{"formula": "the transition state of the gas-phase ligand exchange ScCl3 + Si(CH3)3(N(CH3)2) → Sc(N(CH3)2)Cl2 + SiCl(CH3)3", "case": "singlet path", "xc": "ωB97X-D3(BJ)", "magnitude of the imaginary frequency [cm-1]": 172, "total Hirshfeld charge on the first reactant's atoms [e]": -0.11}
{"formula": "the transition state of the gas-phase protolysis MoCp2Cl2 + HCOOH → Mo(HCOO)Cp2Cl + HCl", "case": "singlet path", "xc": "ωB97X-D3(BJ)", "remark": "spin-contaminated", "magnitude of the imaginary frequency [cm-1]": 52, "total Hirshfeld charge on the first reactant's atoms [e]": 0.15, "magnitude of the net spin population on the first reactant's atoms": 0.00}
{"formula": "transition state of the gas-phase ligand metathesis of Ti(CH3)Br3 with Al(CH3)3 yielding Ti(CH3)2Br2 and Al(CH3)2Br", "case": "elementary reaction 2 of 2 in the spin-singlet route", "xc": "ωB97X-D3(BJ)", "magnitude of the imaginary frequency [cm-1]": 45, "total Hirshfeld charge on the first reactant's atoms [e]": -0.10}
{"formula": "transition state of the gas-phase oxidative addition Ir(MeCp) + H2S → IrH(MeCp)(SH)", "case": "S = 1 pathway", "xc": "ωB97X-D3(BJ)", "magnitude of the imaginary frequency [cm-1]": 728, "total Hirshfeld charge on the first reactant's atoms [e]": -0.16, "net spin population on the first reactant's atoms": 1.84}
{"formula": "gas-phase TS for protolytic formation of Ti(CH3)(NH2)2Cl from Ti(CH3)(NH2)Cl2 and NH3 with release of HCl", "case": "reaction path with spin multiplicity 1", "xc": "ωB97X-D3(BJ)", "magnitude of the imaginary frequency [cm-1]": 564, "total Hirshfeld charge on the first reactant's atoms [e]": -0.10}
{"formula": "transition state of the gas-phase oxygen transfer NbHCp2 + N2O → NbH(O)Cp2 + N2", "case": "reaction path with spin multiplicity 1", "xc": "ωB97X-D3(BJ)", "magnitude of the imaginary frequency [cm-1]": 725, "Nb-N distance (shorter additional bond between the two reactants) [Å]": 2.26, "Nb-N Mayer bond order (shorter additional bond between the two reactants)": 0.48, "Nb-N distance (longer additional bond between the two reactants) [Å]": 2.63, "Nb-N Mayer bond order (longer additional bond between the two reactants)": 0.17, "total Hirshfeld charge on the first reactant's atoms [e]": 0.66}
{"formula": "the first transition state in the aqueous cleavage of the Ga-O bond of Ga(OH)F(H2O)-OGa(OH)2(H2O) (a cluster model of Ga2O3) by HF with H3O⁺", "case": "3 further explicit waters, etchant at 1 mol/L, its parts already together, a path on which the metal first binds the new group; at this point: Ga-F forms", "xc": "B3LYP-D4/C-PCM", "magnitude of the imaginary frequency [cm-1]": 50}
{"formula": "proton-transfer transition state of the gas-phase ligand exchange RuF5 + HN(CH3)2 → Ru(N(CH3)2)F4 + HF", "case": "quartet pathway", "xc": "ωB97X-D3(BJ)", "magnitude of the imaginary frequency [cm-1]": 516, "total Hirshfeld charge on the first reactant's atoms [e]": -0.19, "net spin population on the first reactant's atoms": 2.81}
{"formula": "TS(RhCl3 + CH4 → RhH(CH3)Cl3, gas-phase oxidative addition)", "case": "S = 1 pathway", "xc": "ωB97X-D3(BJ)", "magnitude of the imaginary frequency [cm-1]": 38, "total Hirshfeld charge on the first reactant's atoms [e]": -0.09, "net spin population on the first reactant's atoms": 1.98}
{"formula": "proton-transfer transition state of the gas-phase ligand exchange Ti(CH3)Cl3 + (CH3)3CNH2 → Ti((CH3)3CNH)(CH3)Cl2 + HCl", "case": "reaction path with spin multiplicity 1", "xc": "ωB97X-D3(BJ)", "magnitude of the imaginary frequency [cm-1]": 607, "total Hirshfeld charge on the first reactant's atoms [e]": -0.16}
{"formula": "transition structure for forming Al(CH3CH)(C2H5)2 and NH3 from Al(C2H5)3 and NH2 by gas-phase abstraction", "case": "doublet-state reaction", "xc": "ωB97X-D3(BJ)", "magnitude of the imaginary frequency [cm-1]": 1542, "Al-N distance (additional bond between the two reactants) [Å]": 1.93, "Al-N Mayer bond order (additional bond between the two reactants)": 0.72, "total Hirshfeld charge on the first reactant's atoms [e]": 0.07, "net spin population on the first reactant's atoms": 0.92}
{"formula": "the transition state of the gas-phase protolysis TaCl5 + CH3C(O)OH → Ta(CH3C(O)O)Cl4 + HCl", "case": "singlet path", "xc": "ωB97X-D3(BJ)", "magnitude of the imaginary frequency [cm-1]": 126, "total Hirshfeld charge on the first reactant's atoms [e]": 0.01}